Computed values

[Ag(H<sub>2</sub>O)<sub>5</sub>]⁺(aq) + C<sub>3</sub>H<sub>3</sub>N<sub>2</sub>⁻(aq) ⇌ [Ag(C<sub>3</sub>H<sub>4</sub>N<sub>2</sub>)(OH)](aq) + 4 H<sub>2</sub>O, ligand, in any protonation state: pyrazole / PBE0-D3(BJ)/SMD//B3LYP-D4 with no outer waters (remark: the same calculation in ωB97M-V/SMD missed its lab check; the method's mean absolute error on like measurements is 8.8 log units; a structure keeps a stray imaginary mode) / log10 K<sub>assoc</sub> at T = 25 °C 17.2
cleavage of the SiH<sub>2</sub>–NCO bond in gas-phase SiH<sub>2</sub>(NCO) / ωB97M-V//ωB97X-D3(BJ) (remark: not checked against measurements) / ΔE<sub>diss</sub>(0 K) 3.87 eV
rutile SnO<sub>2</sub>, Fe-for-Sn substitution, charge +1, spin 3/2, about D2h symmetry, nucleus: O with 1 Fe at 1.93 Å and 2 Sn at 2.12 Å, 1.93 Å from the atom with the most spin, mean of 2 alike / PBEsol on HSE06 geometries (remark: the ground state is unsure; the sign means little, as η is near 1) / ¹⁷O C<sub>Q</sub> 7.04 MHz
gaseous Fe(CO)3(PH3), name: tricarbonyl(phosphine)iron / B2GP-PLYP-D3(BJ)//ωB97X-D3(BJ) (remark: a ground state's spin is unsure; spin-contaminated) / triplet-to-singlet electronic energy change -1.57 eV
LiMgAuSn (F-43m), r2SCAN structure / HSE (remark: the lattice has imaginary phonons at 295 K in one or more functionals) / ballistic conductance per unit area across the (001) plane 0.243 ×10¹⁵ S/m² / ballistic conductance per unit area across the (110) plane 0.246 ×10¹⁵ S/m² / ballistic conductance per unit area across the (111) plane 0.255 ×10¹⁵ S/m²
amorphous phase of InGaZnO<sub>4</sub> (270 K/ps quench), O atom (bonded to 1 In and 2 Zn; 3.49 Å from the defect) at interstitial H (charge +1; as a hydroxyl; nearest metals In at 2.4 Å, In at 2.6 Å, Zn at 2.8 Å, Zn at 2.8 Å and Ga at 2.8 Å) / LAK on r2SCAN geometries (remark: such values missed their lab check; a learned potential made the glass) / ¹⁷O NMR quadrupolar coupling parameter C_Q 2.39 MHz
clean Mo(110), O atom (bonded to H and C, and to 2 Mo of the surface) of intact adsorbed iPrOH, adsorbate coverage of 0.89 per nm² / r2SCAN on r2SCAN+rVV10 geometries / initial-state Bader charge of O (no core hole) -1.24 e / QTAIM charge of O in the presence of the core hole, including the hole's charge -0.89 e / increase in the adsorbate's Bader electron population with the core hole (an overestimate of the charge transfer) 0.53
wurtzite ZnO (P63mc), Cu on Zn's site next to N on O's site, charge +2, spin 1, about Cs symmetry, nucleus: Cu with 2 O at 1.85 Å and 1 N at 1.87 Å, part of the defect, 1.87 Å from the atom with the most spin / r2SCAN on HSE06 geometries / spin density integrated over the atom's Voronoi cell 0.481 electrons
Zr<sub>2</sub>Si (#140), off-stoichiometric, +0.2 at.% Si / r2SCAN + transition-state theory with r2SCAN vibrations (remark: this method missed its lab check on diffusion in compounds; a lower path may exist) / diffusion activation energy Q of Zr in the c direction at 300 °C (net atomic transport, not tracer) 3.95 eV / log10 of the mass-transport (non-tracer) diffusion coefficient of Zr along the c axis in cm²/s at 100 °C -57.4 / log10 of the mass-transport (non-tracer) diffusion coefficient of Zr along the c axis in cm²/s at 300 °C -38.7 / log10 of the mass-transport (non-tracer) diffusion coefficient of Zr along the c axis in cm²/s at 400 °C -33.6 / D<sub>0</sub> of Zr for net transport (not tracer), ∥ c 0.0001 cm²/s / activation volume for net-transport (non-tracer) diffusion of Zr along the c axis 0.98 atomic volumes
gaseous SbH2Et⁻, doublet, anion of: ethyldihydridoantimony / ωB97X-D3(BJ) (remark: the ion is at best metastable) / Hirshfeld partial charge on antimony -0.32 e / min. Hirshfeld charge, single terminal H on central Sb -0.18 e / highest net Hirshfeld charge among H atoms bonded only to the central Sb -0.12 e / ethyl ligand charge (Hirshfeld) -0.38 e / spin population (Hirshfeld) of the antimony atom 0.55 / minimum Hirshfeld N<sub>α</sub> − N<sub>β</sub> for one terminal H on the central Sb 0.03
amorphous phase of In-Ga-Zn-O with 1:3:2 cation stoichiometry, O atom (neighbours Ga at 1.81 Å (which has 4 O), Ga at 1.82 Å (4 O), Zn at 2.30 Å (5 O); 2.85 Å from the defect) at interstitial H (charge -1; as H on metal; nearest metals Zn at 1.7 Å, Zn at 2.1 Å, Ga at 2.5 Å, In at 3.2 Å and Zn at 3.4 Å) / r²SCAN (remark: such values missed their lab check; a learned potential made the glass; usually not the lowest form at this charge) / ¹⁷O NMR quadrupolar coupling parameter C_Q 4.40 MHz / EFG asymmetry parameter η 0.86
a free-standing (101) film of 8 cation layers cut from polar orthorhombic (Pca21) ZrO2, polar axis c, with 2 H2O taken up on each face per 37 Å² cell / r2SCAN+rVV10 (remark: not checked against measurements; it may have no barrier to the lower form; sensitive to the arrangement of H; only metastable; the k-mesh can miss a band edge) / ionisation energy of the positively polarised face 4.06 eV / E<sub>vac</sub> − E<sub>VBM</sub> at the negative polar surface 6.01 eV / χ (P⁺ surface) 1.08 eV / χ (P⁻ surface) 3.03 eV / computed energy band gap (counting any surface states) 2.98 eV
SiCl4 adsorbed on Cu(100), with half a layer of Cl in fourfold hollows (c(2×2)), molecular adsorbate, areal density 0.99 nm⁻² / r2SCAN+rVV10 / E<sub>def</sub>(surface) 0.00 eV / adsorbate strain energy (distortion/interaction analysis) 0.00 eV / interaction energy between the distorted adsorbate and distorted surface -0.37 eV / nonlocal correlation contribution to the adsorption energy (dispersion) -0.29 eV / change in zero-point vibrational energy on adsorption 0.01 eV / maximum adsorbate vibrational wavenumber (harmonic approximation) 615 cm^-1
neutral Li atom interacting with a neutral Ta atom in vacuum, for the lowest state found, signed by the polarity of the tantalum end / scalar-relativistic r2SCAN / electric dipole moment at an internuclear distance of 0.9 Å 1.91 D / electric dipole moment at an internuclear distance of 1 Å 1.68 D / electric dipole moment at an internuclear distance of 1.1 Å 1.33 D / electric dipole moment at an internuclear distance of 1.2 Å 0.91 D / electric dipole moment at an internuclear distance of 1.3 Å 0.45 D / electric dipole moment at an internuclear distance of 1.4 Å -0.01 D
Si(100)-(2×1), with one Cl on each dimer atom, etch step Cl2(g) → Cl (on the site's neighbour Si) + Cl (on the site's own Si), with the surface's Si-Si (the named bond) parted (the first reaction of Cl2 near the Si-Si dimer bond of (*O)(*Si)(*SiCl)SiCl; O inserted in one of its back bonds), 1.18 nm² cell / transition-state theory on HSE06-D3(BJ)//r2SCAN+rVV10 (remark: r2SCAN+rVV10 missed its lab check on barriers; another bond may react more easily) / log₁₀ of the barrier-crossing rate (s⁻¹ per free site) from the gas phase at 25 °C and 1 Torr -7.7 / log₁₀ of the barrier-crossing rate (s⁻¹ per free site) from the gas phase at 250 °C and 1 Torr -3.3 / log₁₀ of the barrier-crossing rate (s⁻¹ per free site) from the gas phase at 600 °C and 1 Torr -0.9 / log10 of the forward rate constant (s⁻¹) at 25 °C, starting from the adsorbed reactant -1.1 / log10 of the forward rate constant (s⁻¹) at 250 °C, starting from the adsorbed reactant 4.4
NiAl (#221), freestanding 1.29 nm thick membrane with (100) surface orientation, made, 9 atomic layers thick, Al-terminated top and bottom, top side covered with 6.1 ordered H adatoms per nm², current in the [010] direction at 300 K, site-projected within atomic spheres / r²SCAN / proportion of the total ballistic conductance G<sub>bal</sub> in the hydrogen adlayer 0.2 % / relative contribution of atomic layer 1 from the top (aluminum) to the ballistic conductance 2.7 % / relative contribution of atomic layer 2 from the top (nickel) to the ballistic conductance 23.4 % / relative contribution of atomic layer 3 from the top (aluminum) to the ballistic conductance 2.2 % / relative contribution of atomic layer 4 from the top (nickel) to the ballistic conductance 24.4 % / relative contribution of atomic layer 5 from the top (aluminum) to the ballistic conductance 2.1 %